{"compound": "lutetium copper oxide LuCuO₃", "space_group": "Pnma", "method": "strained cells' stresses (r²SCAN+U)", "longitudinal modulus, as AMSET was given it [GPa]": 245}
{"compound": "Sc₄O₃N", "space_group": "Pm3̄m", "method": "DFT-r2SCAN", "net magnetic moment [μB/atom]": 0.0}
{"compound": "LiSb2", "space_group": "Fm-3m", "method": "r²SCAN+rVV10, from the Fermi surface", "mean plasma frequency [eV]": 10.03}
{"compound": "NH₄Na₂Tl₃Be₂InAlF₁₄", "space_group": "P1", "method": "a fit to the RPA's screening (on r²SCAN's bands)", "inverse range of the screening [Å⁻¹]": 1.30}
{"compound": "(011)-oriented aluminium chloride surface", "space_group": "Fddd", "method": "DFT-r2SCAN", "surface energy [J/m2]": 0.1}
{"compound": "ReSeS", "space_group": "C2/c", "method": "vdW-DF-cx", "formation energy [eV/atom]": -0.5}
{"compound": "magnesium zinc telluride MgZnTe₂", "space_group": "P4̄m2", "system": "temperature: 300", "method": "Boltzmann equation in r²SCAN+rVV10", "mean lattice thermal conductivity in r2SCAN with dispersion forces at 300 K [W/(m K)]": 11.7, "lattice thermal conductivity in its worst direction at 300 K by the Boltzmann equation in r2SCAN [W/(m K)]": 10.54, "ratio of the best direction's lattice thermal conductivity to the worst's at 300 K by the Boltzmann equation in r2SCAN": 1.17, "mean width of the phonons, as a share of their frequency, at 300 K by the Boltzmann equation in r2SCAN [%]": 0.90, "share of the lattice thermal conductivity that is tunnelling between modes at 300 K by the Boltzmann equation in r2SCAN [%]": 0.00}
{"compound": "CdIn7Ga2ON9", "space_group": "P1", "method": "DFT-r2SCAN", "net magnetic moment [μB/atom]": 0.0}
{"compound": "Zr-Al compound Zr₅Al₄", "space_group": "P6₃/mcm", "method": "DFT-r2SCAN", "volume [Å³/atom]": 20}
{"compound": "Y-Mg-Zr compound YMg₄Zr₄", "space_group": "I4/mmm", "method": "DFT-r2SCAN", "net magnetic moment [μB/atom]": 0.0}
{"compound": "(111̄)-oriented HoYO₄ surface", "space_group": "Cm", "method": "DFT-r2SCAN", "surface energy [J/m2]": 1.0}
{"compound": "barium tantalum niobium oxide Ba₂Ta₅Nb₁₀O₃₂", "space_group": "P1̄", "method": "DFT-r2SCAN", "density [g/cm³]": 6.96, "energy above competing phases [meV/atom]": -2, "cohesive energy [eV/atom]": 7.03, "states at Fermi level [per eV per atom]": 0.19}